Computed values

When I-42m Zr3GeO8(001) on Im-3m Nb(100) is calculated with r2SCAN+rVV10 (remark: this method missed its lab check), the static permittivity of the film's bulk crystal along the normal is 15.7 and the electronic permittivity of the film's bulk crystal along the normal is 4.56. When Rh (110) [Fm-3m] on an AgI (110) [F-43m] substrate is calculated with r2SCAN+rVV10, the shortest distance across is 2.65 Å and the interface dipole is -1.50 eV. When NaO (10-10) [P-62m] on a LiZnN (110) [F-43m] substrate is calculated with r2SCAN+rVV10, the work of separation is 1.34 J/m², the shortest distance across is 1.86 Å and the interface dipole is -1.16 eV. When AlP/GaAs0.625P0.375 on GaAs(110) is calculated with HSE06+SOC, the electron barrier from the first layer into the second is 0.300 eV, the hole barrier from the first layer into the second is -0.800 eV, the computed first layer's gap is 2.049 eV and the computed second layer's gap is 1.548 eV. We ran r2SCAN+rVV10 with HSE06 band edges on a ZnS (110) [F-43m]/ZnGeP2 (110) [I-42d] heterostructure (remark: not checked against measurements) and found that its valence offset (film less substrate) is -1.23 eV and its conduction offset (film less substrate) is 0.30 eV. When an InGaP2 (100) [P-4m2] [zincblende (110)]/AgAlSe2 (101) [I-42d] heterostructure is calculated with r2SCAN+rVV10 with HSE06 band edges, the valence offset (film less substrate) is 0.42 eV and the conduction offset (film less substrate) is -0.11 eV. We ran r2SCAN with HSE06 band edges on IrSn2 deposited on 6H-SiC (0001) (remark: this method failed its lab check) and found that its electron barrier is 1.31 eV and its hole barrier is 1.60 eV. When a-ZrO2 with a crystalline Rh3Ru overlayer, with 4.5 O/nm² at the interface is calculated with r2SCAN with HSE06 band edges (remark: a learned potential made the glass; doubtful), the hole barrier is 2.729 eV. When Rh (001)/AlF3 (10−10) is calculated with r2SCAN+rVV10, the spacing is 2.45 Å. We ran r2SCAN on a-HfO2 with a crystalline VN overlayer (remark: a learned potential made the glass) and found that its work function of the parted electrode is 3.370 eV and its unrelaxed work of separation is 1.685 J/m². When the a-Zr0.8Si0.2O2/InP heterojunction is calculated with r2SCAN (remark: a learned potential made the glass; this method failed its lab check), the insulator density is 4.483 g/cm³ and the insulator's optical permittivity is 3.846. We ran r2SCAN+rVV10 on I4/mmm NbPd3(001) on I4/mmm Nd2O2Te(102) (remark: this method failed a lab check: work of separation) and found that its work of separation is 1.89 J/m².